Formula  Space group  Functional  VB1–VB2 splitting at the VBM [eV]
Cu$_2$GeS$_4$Sr  No. 152  a calculation of effective masses (r2SCAN on HSE06's structure, without spin-orbit coupling)  0.07
Zn3TeS2  Cc  a calculation of effective masses (r2SCAN on HSE06's structure, without spin-orbit coupling)  0.16